Simulation summary

tetragonal MgPt6Ga (space group P4/mmm) was studied in DFT-PBEsol, where its K_0 equals 230 GPa.
Within DFT-PBEsol, Ti3Mo3Ge2Si (space group P-62m) is found to have a K_0 of 188 GPa.
Within PET-MAD-S 1.6 (machine-learned potential), orthorhombic AuCu2Al (space group Pmmm) is found to have a K_0 of 126 GPa.
Within DFT-PBEsol, monoclinic Lu4PAsBiSb (space group P2/m) is found to have a K_0 of 77 GPa.
Within DFT-r2SCAN, RbSiH3 (space group P21/m) is found to have a K_0 of 12 GPa.
Within PET-OMAD-S (machine-learned potential), cubic Ba2ScVO6 (space group Fm-3m) is found to have a K_0 of 157 GPa.
trigonal V5WC3 (space group P3m1) was studied in MACE-MPA-0 (machine-learned potential), where its K_0 equals 252 GPa.
monoclinic ordered Zr2In0.5Ga0.5 (space group C2/m) was studied in DFT-PBEsol, where its K_0 equals 107 GPa.
rhombohedral CdHg2S2Se (space group R3m) was studied in BEEF-vdW, where its K_0 equals 43 GPa.
tetragonal Mg2RuPtCu4 (space group I4/mmm) was studied in DFT-PBEsol, where its K_0 equals 148 GPa.
Within PET-MAD-S 1.6 (machine-learned potential), tetragonal HfThBr8 (space group I-4m2) is found to have a K_0 of 35 GPa.
Within PET-MAD-S 1.6 (machine-learned potential), monoclinic PbMg4Te2Se3 (space group Cm) is found to have a K_0 of 34 GPa.
orthorhombic SrCa2Zn2 (space group Cmmm) was studied in DFT-HSE06, where its K_0 equals 23 GPa.
monoclinic Li2AcAlSe3S (space group Cm) was studied in DFT-PBEsol, where its K_0 equals 52 GPa.
Within GAM, cubic HfPdAgAl (space group F-43m) is found to have a K_0 of 132 GPa.
trigonal PtNiSi (space group P3m1) was studied in DFT-PBEsol, where its K_0 equals 188 GPa.